compound & symmetry & case & method & result \\
\hline
trivanadium tetrasulfide (V3S4) & C2/m & (100) surface plane, top layer S, then V & DFT (r2SCAN) & averaged surface energy E_surf 1.35 J/m2; average of the principal surface stresses (mean of both faces, tension positive) 0.1 N/m \\
Mo3TaB2C2 & Amm2 & (011) surface plane, top layer Ta, then C and, on the other side, top layer B, then B and Mo & DFT (r2SCAN) & averaged surface energy E_surf 3.51 J/m2; average of the principal surface stresses (mean of both faces, tension positive) 1.3 N/m \\
Y3Ge7 & Cmmm & (110) surface plane, top layer Ge, then Y, Ge, Y, Ge and Y and, on the other side, top layer Ge, then Ge and Ge & DFT (r2SCAN) & averaged surface energy E_surf 0.90 J/m2; average of the principal surface stresses (mean of both faces, tension positive) 1.7 N/m \\
Mo5Ta3 & Immm & (001) surface plane, top layer Mo, then Mo and, on the other side, top layer TaMo, then TaMo and TaMo & DFT (r2SCAN) & averaged surface energy E_surf 3.05 J/m2; average of the principal surface stresses (mean of both faces, tension positive) 3.9 N/m \\
InCu4Sc & F-43m & (111) surface plane, top layer In, then Cu and, on the other side, top layer 3 Cu, then Sc & DFT (r2SCAN) & averaged surface energy E_surf 1.70 J/m2; average of the principal surface stresses (mean of both faces, tension positive) 1.5 N/m \\
Pd21Mn11 & P4/mmm & (111) surface plane, top layer Mn7Pd9, then Mn4Pd12 and, on the other side, top layer Mn4Pd12, then Mn7Pd9 & DFT (r2SCAN) & averaged surface energy E_surf 1.52 J/m2; average of the principal surface stresses (mean of both faces, tension positive) 1.4 N/m \\
CoAgF5 & C2/c & (110) surface plane, top layer half a layer of F, then F and F and, on the other side, top layer half a layer of F, then F and 2 Ag & r2SCAN+U & averaged surface energy E_surf 0.53 J/m2; E − E_VBM of occupied surface states 0.16 eV; average of the principal surface stresses (mean of both faces, tension positive) 0.4 N/m \\
Ga2MgSc & P4/mmm & (110) surface plane, top layer ScMg, then 2 Ga and, on the other side, top layer 2 Ga, then ScMg & DFT (r2SCAN) & averaged surface energy E_surf 1.48 J/m2; average of the principal surface stresses (mean of both faces, tension positive) 0.3 N/m \\
Au2NpSi2 & I4/mmm & (101) surface plane, top layer Np, then Au and, on the other side, top layer Au, then Si & DFT (r2SCAN) & averaged surface energy E_surf 1.24 J/m2; average of the principal surface stresses (mean of both faces, tension positive) 1.1 N/m \\
C15 Mg2Th & - & (100) surface plane, top layer Th, then 2 Mg and, on the other side, top layer 2 Mg, then Th & DFT (r2SCAN) & averaged surface energy E_surf 1.14 J/m2; average of the principal surface stresses (mean of both faces, tension positive) 0.5 N/m \\
InPd6Ti & P4/mmm & (001) surface plane, top layer 2 Pd, then TiPd and, on the other side, top layer PdIn, then 2 Pd & DFT (r2SCAN) & averaged surface energy E_surf 1.40 J/m2; average of the principal surface stresses (mean of both faces, tension positive) 1.6 N/m \\
NbHf2Si2 & P4/mbm & (110) surface plane, top layer half a layer of Si, then Hf and, on the other side, top layer half a layer of Si, then Hf2Si2 & DFT (r2SCAN) & averaged surface energy E_surf 2.57 J/m2; average of the principal surface stresses (mean of both faces, tension positive) 2.2 N/m \\
Al3PdNi2Zr3 & P-62m & (0001) surface plane, top layer Zr3Pd, then Ni2Al3 and, on the other side, top layer Ni2Al3, then Zr3Pd & DFT (r2SCAN) & averaged surface energy E_surf 2.06 J/m2; average of the principal surface stresses (mean of both faces, tension positive) 2.3 N/m \\
Bi3In3S8 & R-3m & (10-11) surface, ending in Bi over In and, on the other side, ending in In over 4 S & r2SCAN+rVV10 & averaged surface energy E_surf 0.33 J/m2; average of the principal surface stresses (mean of both faces, tension positive) 0.6 N/m \\
In5Ag2Mg4 & P2/m & (100) surface plane, top layer half a layer of In, then In and In and, on the other side, top layer half a layer of In, then Mg & DFT (r2SCAN) & averaged surface energy E_surf 0.60 J/m2; average of the principal surface stresses (mean of both faces, tension positive) 1.3 N/m \\
Ga3Mg9Sr & C2/m & (021) surface plane, top layer half a layer of Mg, then Mg and MgGa3 and, on the other side, top layer half a layer of Mg, then SrMg4 & DFT (r2SCAN) & averaged surface energy E_surf 0.75 J/m2; average of the principal surface stresses (mean of both faces, tension positive) 0.8 N/m \\
ordered In0.25Al0.75Sb & P-43m & (210) surface plane, top layer Sb, then InAl and, on the other side, top layer Sb, then 2 Al & r2SCAN+rVV10 & averaged surface energy E_surf 0.88 J/m2; E_CBM − E_SS (lowest unoccupied surface state) 0.53 eV; average of the principal surface stresses (mean of both faces, tension positive) 1.5 N/m \\
Ga3Sc5 & C2/m & (110) surface plane, top layer 2 Sc, then Sc and, on the other side, top layer Sc2Ga2, then 2 Sc & DFT (r2SCAN) & averaged surface energy E_surf 1.39 J/m2; average of the principal surface stresses (mean of both faces, tension positive) 0.7 N/m \\
Ba6TeSe2S3 & C2/m & (71-2) surface, ending in Ba2SeS (out of Ba6TeSe2S3) over Ba6TeSe2S3 and, on the other side, ending in Ba4TeSeS2 (out of Ba6TeSe2S3) over Ba6TeSe2S3 & r2SCAN+rVV10 & averaged surface energy E_surf 0.66 J/m2; E − E_VBM of occupied surface states 0.29 eV; average of the principal surface stresses (mean of both faces, tension positive) 0.4 N/m \\
Al2Pd & Fm-3m & (100) surface plane, top layer 2 Al, then Pd and, on the other side, top layer Pd, then 2 Al & DFT (r2SCAN) & averaged surface energy E_surf 1.56 J/m2; average of the principal surface stresses (mean of both faces, tension positive) 1.1 N/m \\
SnCuTi & P63mc & (0001) surface plane, top layer Ti, then Cu and, on the other side, top layer Sn, then Cu & DFT (r2SCAN) & averaged surface energy E_surf 1.41 J/m2; average of the principal surface stresses (mean of both faces, tension positive) 0.6 N/m \\
CuGePS & R3m & (0001) surface plane, top layer Cu, then S and, on the other side, top layer P, then Ge & DFT (r2SCAN) & averaged surface energy E_surf 0.54 J/m2; average of the principal surface stresses (mean of both faces, tension positive) -0.5 N/m \\
VSr3O6 & Cmc21 & (110) surface plane, top layer O, then Sr and O & DFT (r2SCAN) & averaged surface energy E_surf 0.62 J/m2; E_CBM − E_SS (lowest unoccupied surface state) 0.50 eV; average of the principal surface stresses (mean of both faces, tension positive) 0.5 N/m \\
IrTbSi3 & I4mm & (001) surface plane, top layer Tb, then Si and, on the other side, top layer Ir, then 2 Si & DFT (r2SCAN) & averaged surface energy E_surf 1.75 J/m2; average of the principal surface stresses (mean of both faces, tension positive) 1.4 N/m \\